Computed values

According to r²SCAN, BaMg$_{2}$GaSi (space group I4mm, tetragonal) has an energy of formation of -0.40 eV per atom.
At the r²SCAN+U+rVV10 level, K$_{2}$LiMnCl$_{5}$ (space group Cmc2$_{1}$, orthorhombic) shows an energy of formation of -1.98 eV per atom.
According to r²SCAN+U, TlIn$_{2}$WF$_{8}$ (space group C2/m, monoclinic) has an energy of formation of -2.33 eV per atom.
At the r²SCAN+rVV10 level, Sr$_{3}$Th$_{2}$PaP$_{6}$ (space group C2/m, monoclinic) shows an energy of formation of -1.56 eV per atom.
At the r²SCAN level, Ba$_{3}$Al$_{2}$GeSi (space group Imm2, orthorhombic) shows an energy of formation of -0.52 eV per atom.
According to r²SCAN, Mo5Ge3C (space group P63/mcm) has an energy of formation of -0.07 eV per atom.
According to r²SCAN+rVV10, Tl$_{3}$In$_{3}$SnBr$_{8}$ (space group R$\bar{3}$m, rhombohedral) has an energy of formation of -0.78 eV per atom.
At the r²SCAN level, Mg$_{2}$PtCu (space group Pmmm, orthorhombic) shows an energy of formation of -0.48 eV per atom.
According to r²SCAN, Ce$_{2}$Ru$_{3}$Ge$_{5}$ (space group Ibam, orthorhombic) has an energy of formation of -0.67 eV per atom.
According to r²SCAN+rVV10, Sr4Au2Bi5 (space group P2/m) has an energy of formation of -0.71 eV per atom.
At the r²SCAN level, CaCr$_{2}$P$_{2}$ (space group I4/mmm, tetragonal) shows an energy of formation of -0.77 eV per atom.
At the r²SCAN+rVV10 level, Cu$_{2}$P$_{8}$Se$_{3}$I$_{2}$ (space group Pbcm, orthorhombic) shows an energy of formation of -0.15 eV per atom.